| formula | space group | method | formation enthalpy [eV atom⁻¹] |
|---|---|---|---|
| Sc4Co4Ge7 | I4/mmm | DFT-r2SCAN | -0.56 |
| SnCdCu2TeS3 | Cm | DFT-r2SCAN | -0.44 |
| BiHg2La | P4/mmm | DFT-r2SCAN | -0.60 |
| VCaO2 | C2/m | r2SCAN+U | -2.69 |
| Sc4P3S | I4/mmm | DFT-r2SCAN | -1.86 |
| InV2C | P63/mmc | DFT-r2SCAN | -0.44 |
| SnCr2TeO8 | Cmmm | r2SCAN+U | -1.88 |
| half-Heusler FeTiSb | - | DFT-r2SCAN | -0.35 |